| Compound | Space group | System | Functional | ¹⁴N isotropic hyperfine coupling constant [MHz] | ¹⁴N anisotropic hyperfine constant b (A∥ = a + 2b) [MHz] | e²Qq/h (¹⁴N) [MHz] | Spin density integrated over the atom's Voronoi cell [electrons] |
|---|---|---|---|---|---|---|---|
| beta-Si3N4 | P63/m | Al on Si's site next to C on Si's site, charge 0, spin 1/2, about C1 symmetry, nucleus: N with 2 Si at 1.72 Å, with the most spin | PBEsol on HSE06 geometries | 17.3 | 29.8 | 3.90 | 0.623 |